compound	space group	case	functional	γ_surf [J/m²]
rhombohedral CsGeCl3 (11-20)	-	11.6 Å film	GGA-PBE	0.05
WAlAs (110)	I4mm, no. 107	7.0 Å film	GGA-PBEsol	1.98